DFT results

Task: estimate the SevenNet-l3i5 (machine-learned potential) result for monoclinic NiIr3GeSi3 [Pm].
Answer: enthalpy of formation -0.57 eV/atom

Task: estimate the MACE-MPA-0 (machine-learned potential) result for orthorhombic CdNaHBr2 [Pmmm].
Answer: enthalpy of formation -0.90 eV/atom

Task: estimate the WC result for monoclinic SnGe3Si2N8 [Pm] (remark: doubtful: it includes the strain energy of another functional's geometry).
Answer: enthalpy of formation -0.33 eV/atom

Task: estimate the PBEsol result for RbKAu6S4 [Cm] (remark: doubtful: it includes the strain energy of another functional's geometry).
Answer: enthalpy of formation -0.24 eV/atom